First-principles data

Q: What does ωB97M-V/SMD//B3LYP-D4 give for aqueous-phase scission of the silicon–germanium bond in SiF3-Ge(SiH3)3 (a molecular model for SiGe) by the F⁻ ion (1 M etchant, 3 more waters treated explicitly, associative channel) (remark: this method missed its lab check; no saddle was found, so a constrained structure stands in for it)?
A: The electronic energy change from the separated reactants to the first transition state (forming the Si-F bond) is -38.8 kJ mol⁻¹.